{"formula": "NaCl-type AlP", "experimental value": "AlP (cubic, F-43m): density 2.4 g/cm³ (300 K)", "xc": "DFT (PBE)", "ρ [g/cm^3]": 2.944, "average nearest-neighbor distance [angstrom]": 2.538, "a [angstrom]": 5.076, "d_min(Al–any atom) [angstrom]": 2.538}
{"formula": "TiNbRu2", "sg": "P4/mmm", "xc": "WC", "density of electronic states g(E) within roughly 0.2 eV on either side of the Fermi level [states/eV per atom]": 0.900, "Fermi-surface average of v_F [10⁵ m/s]": 3.417}